Calculated properties

According to PBEsol on rescaled r2SCAN geometries, a Bᵢ center in Ta₂N (ditantalum nitride) (space group P3̄1m) (another low site, B takes a site of N and pushes that atom out, B next to 6 Ta and 1 N, host N displaced off the lattice sites, 0.13 Å from the nearest ideal N site) (remark: not checked against measurements; the lowest interstitial has a host atom off its site, which may take a high barrier to reach) has a site energy relative to the r2SCAN minimum, B surrounded by 6 Ta with displaced host N, ZPE-uncorrected of 0.05 eV.
According to RPBE//rev-vdW-DF2, Si₃H₈* dissociation to SiH₃SiH₂SiH₂* and H* on the Ni/Si-terminated NiSi(111) surface at a preadsorbed CH₂CHCH₂ coverage of 1.7 nm⁻² (1.16 nm² cell) (remark: the saddle has no imaginary mode on a rigid slab; the saddle is mainly another motion than the bond's breaking) has a reverse activation energy relative to the separately adsorbed products of 1.35 eV.
According to r2SCAN on HSE06 geometries, an Os_Al center in alpha-aluminum oxide (charge +2, spin 3/2, about C3 symmetry, nucleus: Os with 6 O at 1.91 to 1.96 Å, part of the defect and with the most spin) has a net spin within the atom's Voronoi cell of 1.977 electrons.
At the HSE06 level, a nearest-neighbor Fe_Ga–Al_Ga pair in β-gallium(III) oxide (space group C2/m) (charge 0, spin 5/2, on the Ga site with 6 O at a mean 2.00 Å and the Ga site with 6 O at a mean 2.00 Å, about C1 symmetry, nucleus: Ga with 4 O at 1.83 to 1.86 Å, 3.3 Å from the atom with the most spin) (remark: the isotropic part lacks core polarization) shows an A_iso(⁶⁹Ga) of 4.98 MHz and an anisotropic part (A∥ − a_iso)/2 of the ⁶⁹Ga hyperfine interaction of 0.74 MHz.
According to r2SCAN, an O atom (bonded to 2 Ga and 1 Zn; 2.53 Å from the defect) at interstitial H (charge +1; as a hydroxyl; nearest metals Zn at 2.3 Å, Ga at 2.3 Å, Zn at 2.4 Å, Ga at 2.6 Å and Ga at 2.6 Å) in gallium zinc oxide (amorphous, 1 Ga per 1 Zn) (remark: not checked against measurements; a learned potential made the glass; without the cell's charged background, about 0.2 eV higher per unit of positive charge; with the core hole its sign may differ) has an initial-state O 1s core-level binding energy shift relative to the O average in the defect-free film of -0.22 eV and an O 1s binding energy shift in the initial-state approximation, relative to the same atom without the defect of -0.09 eV.
According to PBEsol ΔSCF on r2SCAN+rVV10 geometries, a Mg atom (in C5H5Mg; bonded to 5 C, and to 2 Si of the surface) of the adsorbed product of the step MgCp2 → Mg(C5H5)* + C5H5* on unpassivated silicon (100) in the p(2×2) tilted-dimer structure (coverage 0.85 per nm²) (remark: its lab check passed, but had no case like this; its calibration, in a metal, may not carry over; the product may have lower forms) has a BE(Mg 2p3/2) relative to E_vac of the surface prior to adsorption (single-line experimental calibration) of 54.97 eV.
According to HSE06 ΔSCF on r2SCAN+rVV10 geometries, a Hf atom (in C7H12HfNO; bonded to N, O and 5 C, and to 2 O of the surface) of the adsorbed product of the step O-Hf(C5H5)(NMe2)2* + H2O → O-Hf(C5H5)(NMe2)(OH)* + HNMe2 (earlier: HfCp(NMe2)3 binds at O-H and loses NMe2 as HNMe2) on amorphous Ta2O5 with 4.7 OH per nm² (coverage 0.79 per nm²) (remark: its lab check passed, but had no case like this; one small patch, and a learned potential made the glass; the surface is metastable, as it has a lower form; its calibration, in a metal, may not carry over; the product may have lower forms; less sure for a transition metal in a compound) has a BE(Hf 4f7/2) relative to E_vac of the surface prior to adsorption (single-line experimental calibration) of 21.07 eV.
At the rev-vdW-DF2//r2SCAN+rVV10 level, the reaction Ga(CH3)3(g) + H* → Ga(CH3)2* + CH4(g) (exchange with a surface group; the molecule's C atom bonds to the surface group's H atom, and the rest of the molecule stays on the surface) at a surface N adatom on N-adatom 2×2 surface of GaN(0001), covered with H (1.05 nm² cell) (remark: not checked against measurements; a lower path may exist) shows a transition-state energy relative to the adsorbed state of 0.99 eV and an overall activation energy, largest rise from any state to a later one, with desorption included of 0.99 eV.
At the HSE06 on r2SCAN geometries level, an O atom (neighbours Ga at 1.85 Å (which has 4 O), Ga at 1.91 Å (3 O), Zn at 1.94 Å (4 O); 3.21 Å from the defect) at an O vacancy (charge 0; the missing O was bonded to 3 Ga; nearest metals Ga at 1.4 Å, Ga at 1.7 Å, Ga at 2.4 Å, Zn at 3.4 Å and Zn at 3.7 Å) in gallium zinc oxide (amorphous, 1 Ga per 2 Zn) (remark: such values missed their lab check; a learned potential made the glass; includes a lasting rearrangement of the glass) shows a ¹⁷O NMR quadrupolar coupling parameter C_Q of 5.94 MHz and a quadrupolar asymmetry of 0.64.
At the r2SCAN level, a Zn atom (bonded to 4 O at 1.97 to 1.98 Å) in gallium zinc oxide (amorphous, 2 Ga per 1 Zn) (defect-free, quenched sample 8) (remark: such values missed their lab check; a learned potential made the glass) shows a ⁶⁷Zn quadrupole coupling constant (C_Q) of -9.4 MHz and a quadrupolar asymmetry of 0.61.
According to HISS, Sb on Zn's site in ZnTe (space group F-43m) (net spin 1 μB at charge 0 and 0 μB at charge -1) (remark: one vibration describes it poorly; such values missed their lab check) has a SHR in charge state 0, from the geometry of charge state -1 of 56, an effective phonon frequency ħΩ for charge state 0 in the 0/-1 configuration coordinate diagram of 14 meV, a SHR in charge state -1, from the geometry of charge state 0 of 32, an effective phonon frequency ħΩ for charge state -1 in the 0/-1 configuration coordinate diagram of 14 meV, a photoluminescence linewidth at 0 K for recombination of a conduction-band electron with the defect in charge state 0 of 0.08 eV and a FWHM at 0 K of the luminescence from hole capture by a centre of charge -1 of 0.11 eV.
According to rev-vdW-DF2, the elementary reaction TiBr₄(ads) + SiH₃(ads) → TiBr₃(ads) + SiH₃Br(ads) on the Si/Ti-terminated (131) surface of C54-TiSi₂ in the a < b < c setting (remark: this method puts whole depositions too far uphill) has a reaction energy relative to isolated adsorbed species, without coadsorbate interactions of 0.28 eV.
According to rev-vdW-DF2, the reaction 2 Co(iPr-amd)2(g) + SiH2I2(g) → Co2Si(s) + 2 HiPr-amd(g) + 2 CH3CH(CH3)NCCH2(g) + 2 CH3CN(g) + C2H4(g) + 2 H2(g) + 2 HI(g) (HiPr-amd: N,N'-diisopropylacetamidine, iPr-amd: N,N'-diisopropylacetamidinate) (remark: this method missed its lab check, putting depositions too far uphill) has a ΔE_rxn (electronic) of 4.14 eV, a free energy change of the reaction at 200 °C, 1 bar of each gas of -2.98 eV, a free energy change of the reaction at 300 °C, 1 bar of each gas of -4.26 eV and a free energy change of the reaction at 400 °C, 1 bar of each gas of -5.54 eV.
At the binary-encounter-Bethe (BEB) theory on G0W0 levels//ωB97X-D3(BJ) level, gaseous CFClBr (name: bromochlorofluoromethyl radical) (remark: not checked against measurements) shows a total cross section for ionization by electron impact at 70 eV of 9.97 Å², a total cross section for ionization by electron impact at 100 eV of 9.77 Å², a total cross section for ionization by electron impact at 200 eV of 7.83 Å², a total cross section for ionization by electron impact at 500 eV of 4.64 Å² and a total cross section for ionization by electron impact at 1000 eV of 2.82 Å².
At the harmonic transition-state theory on optB88-vdW//rev-vdW-DF2 level, Al(CH₃O)(CH₃)* splitting into Al(CH₃O)* and CH₃* on the (110) facet of D0₂₃-ZrAl₃, Al-terminated (remark: the same calculation in rev-vdW-DF2 missed its lab check on barriers) shows a lg(k_fwd/s⁻¹) at 200 °C of 3.0, a lg(k_fwd/s⁻¹) at 300 °C of 4.7, a lg(k_fwd/s⁻¹) at 400 °C of 5.9 and a log10 of the site-normalized backward rate constant in s⁻¹ at unit coverages, 300 °C of 11.5.
At the r2SCAN+rVV10 level, a C atom (bonded to 2 H, C and S) of intact adsorbed BuSH on bare monoclinic ZrO2(-111) (coverage 0.75 per nm²) (remark: at best metastable, as a reacted form is lower) shows a length of the shortest carbon–hydrogen bond of 1.09 Å, a longest C–H bond length of 1.10 Å, an internuclear distance of the carbon-carbon bond of 1.52 Å, a C–S bond length of 1.82 Å and a height h above the top non-H atom of the adsorbate-free slab of 2.0 Å.
At the HSE06 level, Zn_Al defect near the interface between amorphous Al₂O₃ and the amorphous InGaZnO₄ beneath it (0.9 Å into the amorphous Al2O3 from interface 1, at a site bonded to 4 O) (remark: one site in one model) shows an integrated spin density in charge state +1 of 0.00 μ_B, a shortest bond distance from the Zn atom, to a neighbouring O, charge state +1 of 1.877 Å and a Q(Zn) from IAO analysis, charge state +1 of 1.55 e.
According to harmonic transition-state theory on RPBE//rev-vdW-DF2, scission of surface-bound CH₃C into surface-bound CH₃ and a carbon adatom on the Al termination of Ni₂Al₃(101̄1) has a lg(k_fwd/s⁻¹) at 200 °C of -5.3, a lg(k_fwd/s⁻¹) at 300 °C of -2.1, a lg(k_fwd/s⁻¹) at 400 °C of 0.2 and a log10 of the site-normalized backward rate constant in s⁻¹ at unit coverages, 300 °C of -3.1.
At the r2SCAN+rVV10 on r2SCAN geometries level, an extra Ag atom in amorphous silicon oxycarbide with 9% C and no H (Fermi level at mid-gap) (remark: not checked against measurements; the glass is a bond-switching model) shows an energetically favoured charge state of 1 e.
At the r2SCAN+rVV10 level, a shorted MFM stack of HfN(110)/o-Hf₀.₅Zr₀.₅O₂(001) (Pca21)/HfN(110) (8 cation planes thick, ordered alloy, rock-salt HfN strained to fit the film, abrupt single-domain model, polarization counted from cubic fluorite, planes counted from the interface that the polarization points away from) (remark: not checked against measurements; the electrode is strained by up to 5.1%) shows a mean net Bader charge on the cations of cation layer 1 of 2.50 e, a mean net Bader charge on the cations of cation layer 2 of 2.67 e, a mean net Bader charge on the cations of cation layer 3 of 2.67 e, a mean net Bader charge on the cations of cation layer 4 of 2.67 e, a mean net Bader charge on the cations of cation layer 5 of 2.67 e and a mean net Bader charge on the cations of cation layer 6 of 2.66 e.
At the RPBE level, an O vacancy near the interface of amorphous SiO2 on monolayer MoS2 (8.0 Å into the amorphous SiO2 from interface 1, total charge 0, reaction: Si-Si + a free H atom → Si• + H-Si, or a bridge of H) (remark: one path at one site in one model; may include a change elsewhere in the stack; the start is hardly a minimum; not checked against measurements) shows a reactant-state energy relative to the neutral site and a H atom in vacuum of 0.29 eV.
According to r2SCAN+rVV10//rev-vdW-DF2, the reaction CH3CH2OH* → CH3CH2O* + H* on Ru(0001) precovered with 11.8 F per nm² (1.02 nm² cell) (remark: not checked against measurements) has a reaction energy relative to isolated adsorbed species, without coadsorbate interactions of 0.94 eV.
At the r2SCAN on r2SCAN+rVV10 geometries level, the reaction Si-N + H2S → Si-SH + H-N of one molecule with one Si-N bond in Si₂N₂O with an amorphous structure (at one 1.69 Å bond picked as typical, with the attacked Si bonded to 3 N and 1 O, and the leaving N to 3 Si at angles of 121° and 139° to the bond) (remark: not checked against measurements; a learned potential made the glass; other bonds change too) shows an initial-state energy (molecule next to the bond) referenced to the free gas and the bare glass of 3.24 eV.
According to r2SCAN + T-matrix and Boltzmann transport, a Fe_Al center in zinc-blende aluminum antimonide (neutral, 5 unpaired electrons, 1e20 defects/cm³) (remark: this method missed its lab check; leaves out scattering by the defect's spin or reorientation) has an average phonon-defect relaxation rate 1/τ at 0.5 THz, mass mismatch only of 0.0039 ns⁻¹, an average phonon-defect relaxation rate 1/τ at 1 THz, mass mismatch only of 0.086 ns⁻¹, an average phonon-defect relaxation rate 1/τ at 1.5 THz, mass mismatch only of 1.1 ns⁻¹, an average phonon-defect relaxation rate 1/τ at 2 THz, mass mismatch only of 4.9 ns⁻¹ and an average phonon-defect relaxation rate 1/τ at 3 THz, mass mismatch only of 3.5 ns⁻¹.